Compound & Space group & Method & Formation energy [eV/atom] \\
\hline
Co5 Ge3 La1 & Cmcm & DFT-r2SCAN & -0.3 \\
Cr1 Ir1 Rh1 & I4mm & DFT-r2SCAN & -0.1 \\
Ba2 Br1 H1 O1 & Cmme & r2SCAN+rVV10 & -2.1 \\
Bi2 Cl1 I1 S2 & Pmm2 & r2SCAN+rVV10 & -0.6 \\
Cr3 Li4 O16 Ti2 V3 & P1 & r2SCAN+U & -2.6 \\
Bi1 Ca3 P1 & P4/mbm & r2SCAN+rVV10 & -1.2 \\
Ce2 N7 P3 & C2/c & DFT-r2SCAN & -1.2 \\
Hf2 N6 Sc3 Ta1 & C2/m & DFT-r2SCAN & -2.0 \\
CaLaAgIn & F-43m & DFT-r2SCAN & -0.5 \\
Ag1 In2 Sr1 & R3m & DFT-r2SCAN & -0.4 \\
La3 Ru1 Sr1 & Cmmm & DFT-r2SCAN & -0.2 \\
C1 Co1 La2 & Pmmn & DFT-r2SCAN & -0.1 \\
Al1 Pd4 Pt4 & I4/mmm & DFT-r2SCAN & -0.3 \\
Br6 Cu1 K1 Sb1 & C2 & r2SCAN+rVV10 & -0.8 \\
Ag5 Ca2 Ga5 & Pmmm & DFT-r2SCAN & -0.3 \\
LiAg4Cl5 & P3m1 & r2SCAN+rVV10 & -0.9 \\